Simulation summary

| compound | symmetry | system | theory | remark | substitutional energy [eV] |
|---|---|---|---|---|---|
| ZrHfAsP | P6_3mc | Ti substituting for Zr, 1 in every 8 substituted | DFT-PBEsol | - | 0.65 |
| Zr3Ir4 | R-3 | Zn substituting for Ir (14-fold site), 1 in 16 | OFR2 | doubtful: it includes the strain energy of another functional's geometry | 0.20 |
| RhRuBa2Ge2 | P-4m2 | Ni substituting for Rh, 1 in every 4 substituted | PET-OMat-S (machine-learned potential) | - | 0.83 |
| AlGa5N6 | Pmm2 | Ge substituting for Ga (site 1 of 3), 1 in every 20 substituted | PET-OMat-S (machine-learned potential) | - | 0.64 |